Computed values

RbSrBr3 in Pm-3m / r²SCAN+rVV10 / heat of formation: -2.2 eV atom⁻¹
ScPdIn2 in #63 / r2SCAN meta-GGA / heat of formation: -0.6 eV atom⁻¹
Nd2ZnGa in #123 / r2SCAN meta-GGA / heat of formation: -0.5 eV atom⁻¹
SrAlTaO5 in #15 / r2SCAN meta-GGA / heat of formation: -3.3 eV atom⁻¹
Mn2Ni3AuIn2 in #115 / r2SCAN meta-GGA / heat of formation: -0.2 eV atom⁻¹
Li4Al3H13 in P-43m / r2SCAN meta-GGA / heat of formation: -0.2 eV atom⁻¹
CuO in #142 / r2SCAN meta-GGA / heat of formation: -0.7 eV atom⁻¹ [measured: CuO (tenorite, C2/c): formation enthalpy -37.6 kcal/mol (298 K)]
Cs3MnBr5 in #63 / r²SCAN+rVV10 / heat of formation: -1.8 eV atom⁻¹
tetragonal SrTiO3 in #140 / r²SCANh / heat of formation: -3.5 eV atom⁻¹ [measured: SrTiO3 (Pm-3m): formation enthalpy -398.9 kcal/mol]
Be2P2O7 in #5 / r²SCAN+rVV10 / heat of formation: -2.7 eV atom⁻¹
Mo3O3Cl11 in #1 / r²SCAN+U+rVV10 / heat of formation: -1.1 eV atom⁻¹
Na2PbO3 in #15 / r2SCAN meta-GGA / heat of formation: -1.5 eV atom⁻¹ [measured: Na2PbO3 (phase not stated): formation enthalpy -205 kcal/mol (298 K)]
Si2H6ClF in #7 / r²SCAN+rVV10 / heat of formation: -0.6 eV atom⁻¹
La5Pb3I in P63/mcm / r²SCAN+rVV10 / heat of formation: -1.0 eV atom⁻¹
Eu2HBO5 in #1 / r2SCAN meta-GGA / heat of formation: -2.7 eV atom⁻¹
U2Ir5PdB2 in #123 / r²SCAN+rVV10 / heat of formation: -0.5 eV atom⁻¹